Computed values

1. Ag3AmF7 (space group Cm): r2SCAN Am magnetic moment 4.65 μ_B
2. Fe1 O4 V2 (space group C2/c): r2SCAN+U Fe magnetic moment 3.32 μ_B